Computed values

Calculations on Hf2 N4 Nb1 Ti1 [I-4m2] with GGA-PBE yield a density of states within about 0.2 eV of the Fermi level of 0.434 states/eV per atom.
With revPBE+SOC, we obtain for Al5 Rh1 Ta2 [P4/mmm] a calculated band gap of 0.00 eV.